1. clean (010)-oriented NiSi surface (Pnma convention, b shorter than a and c), surface Ni atom (bonded to 6 Si, and to Ti of the adsorbate; 1.2 Å below the adsorbate-free surface's top heavy atom; one of 2 alike) beside reacted TiCl4 (split into Cl3Ti (on Ni and Si) and Cl (on Si)), coverage 0.89 × 10¹⁴ cm⁻²: PBEsol ΔSCF on r²SCAN+rVV10 geometries (remark: its lab check passed, but had no case like this; the thin slab distorts; the surface is metastable, as it has a lower form; other products may be lower) core-level Ni 2p3/2 binding-energy shift (relative to the substrate's own line) -0.48 eV